Simulation summary

Ti3WPd2 in Cmmm by DFT-PBEsol (remark: without LO-TO splitting) => highest-frequency Γ mode without LO–TO splitting 261 cm-1
NbGeP in P4/nmm by DFT-r2SCAN (remark: without LO-TO splitting) => highest-frequency Γ mode without LO–TO splitting 370 cm-1
WHfMoO6 in P312 by PET-OMat-S (machine-learned potential) (remark: without LO-TO splitting) => highest-frequency Γ mode without LO–TO splitting 723 cm-1
Ir3PtAl4 in Pmmm by DFT-PBEsol (remark: without LO-TO splitting) => highest-frequency Γ mode without LO–TO splitting 341 cm-1
NaLiSe in P4/nmm by DFT-PBEsol (remark: without LO-TO splitting) => highest-frequency Γ mode without LO–TO splitting 404 cm-1
Fe3Se4 in Fd-3m by DFT-r2SCAN (remark: not the ground state; doubtful; without LO-TO splitting) => highest-frequency Γ mode without LO–TO splitting 252 cm-1
MgGa2SiP4 in I-42m by DFT-PBEsol (remark: without LO-TO splitting) => highest-frequency Γ mode without LO–TO splitting 468 cm-1
Zr2AgZn in Pmm2 by PET-MAD-S 1.6 (machine-learned potential) (remark: without LO-TO splitting) => highest-frequency Γ mode without LO–TO splitting 199 cm-1